HSE gives an O–Be defect pair (O_P–Be_In) in zincblende indium(III) phosphide a metastable double donor level (1+/2+) above E_v of 0.83 eV and a metastable double donor level (1+/2+) below E_c of 0.52 eV.

HSE gives a H–As defect pair (H_i–As_N) in hexagonal gallium(III) nitride a metastable acceptor level (1-/0) above E_v of 2.02 eV and a metastable acceptor level (1-/0) below E_c of 1.17 eV.

HSE gives C on Al's site next to a vacancy of O in alpha-Al2O3 (space group R-3c) (remark: C_Al–v_O can rearrange into a lower defect) a metastable double donor level (1+/2+) above E_v of 2.70 eV, a metastable double donor level (1+/2+) below E_c of 5.40 eV, a metastable donor level (0/1+) above E_v of 4.69 eV and a metastable donor level (0/1+) below E_c of 3.42 eV.

HSE gives Cl on Se's site next to In on Zn's site in zinc-blende ZnSe (space group F-43m) a metastable double donor level (1+/2+) above E_v of 1.64 eV, a metastable double donor level (1+/2+) below E_c of 0.78 eV, a metastable donor level (0/1+) above E_v of 1.60 eV and a metastable donor level (0/1+) below E_c of 0.81 eV.